First-principles data

r²SCAN with broken-symmetry determinants predicts that diamond NV⁻ (cap Si+Si) has a singlet–triplet gap (ES − ET) of 0.15 eV. r²SCAN broken-symmetry total energies predicts that NV⁻ in 3C-SiC with side Ge at (−2, −2, 0)% strain, 2.4% ¹³C and 2% ²⁹Si has a singlet–triplet gap (ES − ET) of 0.20 eV. r²SCAN energies of spin-polarised determinants predicts that OV (q = 0) in zinc-blende SiC with Ge and C on the cap and back sites, respectively, and strain components (−0.1%, −1.5%, +2%) has a singlet–triplet gap (ES − ET) of 0.11 eV.